Compound & Symmetry & System & Method & Result \\
\hline
RbNaMgO$_{2}$ & C2/c, #15 & +1.5% biaxial strain in the (001) plane & MACE-MPA-0 (machine-learned potential) & energy relative to the unstrained cell 2.023 meV/atom; mean in-plane stress, positive in tension 1.278 GPa \\
Ca$_{4}$PCl$_{5}$ & C2/m, #12 & +2% uniaxial strain along [100], other dimensions held & MACE-MPA-0 (machine-learned potential) & energy relative to the unstrained cell 1.879 meV/atom; uniaxial stress, positive in tension 0.999 GPa \\
RbNbSe$_{3}$ & Cmc2$_{1}$, #36 & +2% biaxial strain in the (001) plane & r2SCAN & energy relative to the unstrained cell 2.762 meV/atom; mean in-plane stress, positive in tension 0.695 GPa \\
ZnTe & F-43m & -1.5% biaxial strain in the (001) plane, other dimensions held & mBEEF & energy relative to the unstrained cell 1.742 meV/atom; mean in-plane stress, positive in tension -1.171 GPa \\